Within PBE, GeSiO4 (P21) is found to have a calculated lowest direct bandgap of 3.973 eV.
antiperovskite Cr3GaN (Pm-3m) was studied in LDA, where its formation energy equals -0.5 eV atom⁻¹.
WMoTe4 (Pm) was studied in PBE, where its DOS near E_F (about ±0.4 eV) equals 0.327 states/eV per atom.
Within PBE+U, Li2SnMn3O8 (Cc) is found to have a formation energy of -2.1 eV atom⁻¹.